Calculated properties

With r²SCAN on r²SCAN+rVV10 geometries, we obtain for reacted HexSH (split into C6H13S (on Mo) and H (on Mo)) on uncovered (110) face of molybdenum (coverage 0.89 × 10¹⁴ cm⁻²) (remark: other products may be lower) a work function Φ of the adsorbate/substrate system of 3.63 eV.
Calculations on rs-AlN with 4.17 cation% Yb (zero pressure, one Al₄₆Yb₂N₄₈ SQS) with HSE06 on r²SCAN+rVV10 geometries (remark: the same calculation in r2SCAN+rVV10 missed its lab check) yield an E − Ewz of 311.0 meV per formula unit.
With HSE06-D3(BJ)//r²SCAN+rVV10, we obtain for the etch step *InF + HF(g) → *InF-F + H (on 1 O) (HF splitting its H-F bond; once the site has reacted with 1 HF) on bare amorphous InGaZnO4 (at a site with one In that starts bonded to O at 1.98, O at 2.07, O at 2.15, O at 2.56 and F at 2.09 Å, 1.16 nm² cell) (remark: not checked against measurements; one patch of a glass that a learned potential made) a ΔE_ads prior to reaction (< 0 when bound) of -1.30 eV and an E_rxn (product minus isolated reactants) of -1.37 eV.
Calculations on the band of the bend of OH bonded to two Hf (mixed with the Hf-O stretch of OH bonded to two Hf; the lower in wavenumber of 2 such; one mode per cell) at the reacting site after the step Hf-O-H* + HfCl4 → Hf-O-HfCl3* + HCl (earlier: HfCl4 binds at O-H and loses Cl as HCl, then H2O replaces the grafted group's Cl with OH, releasing HCl (three times)) on alpha-cristobalite SiO₂ (101) surface carrying 4.9 × 10¹⁴ single silanols/cm² (lateral cell size 1.6 nm²) with r²SCAN+rVV10 (remark: the product may have lower forms) yield a fraction of the band's vibrational character from the assigned motion of 68 %.
Calculations on layered hexagonal (held flat) GaN with Zn on 25% of the cation sites and Hf on 25% of the cation sites (stress-free, one quasi-random Ga24Zn12Hf12N48 cell) with LDA (remark: not checked against measurements) yield an E − Ewz of 184.0 meV per formula unit.
With PW6B95-D3(BJ)//ωB97X-D3(BJ), we obtain for the gas-phase ligand exchange AlH(CH3)2 + AlH(CH3)2 → AlH2(CH3) + Al(CH3)3 (remark: not checked against measurements) a ΔHr(T = 298 K) of 0.7 kJ mol⁻¹.
Calculations on a suspended 1.06 nm diameter [100]-oriented nanowire of MoSi₂ in I4/mmm (21-atom Mo₇Si₁₄ repeat unit, axial transport at 300 K) with PBEsol + non-self-consistent spin-orbit coupling on rescaled r²SCAN geometries (remark: not checked against measurements; functionals differ widely on its moments; its moments gain little, and may vanish with more k-points) yield a conductance in the ballistic limit of 5.58 G₀, a G_ballistic/A of 0.495 ×10¹⁵ S/m², a ballistic conductance per area normalized to the bulk value of 4.23 and a (σ/τ)/(σ/τ)_bulk at equal constant τ of 2.46.
Calculations on the gas-phase reaction Al(CH2CHCH2)(N(CH3)2)2 → Al(N(CH3)2) + CH3N(CH3)CH2CHCH2 with PBE0-D3(BJ) (remark: the same calculation in ωB97M-V missed its lab check on main-group barriers; the saddle lies below the separated products) yield an Eyring activation enthalpy at 298 K (single step) of 161.7 kJ mol⁻¹ and an entropy change on activation at 298 K and 1 bar, one step of -35 J/(mol K).